Calculated properties

| Formula | Space group | Case | Theory | Calculated band gap [eV] |
|---|---|---|---|---|
| B$_{4}$CO$_{4}$ | I$\bar{4}$ | under 2.5 GPa | LC-ωPBE | 12.6 |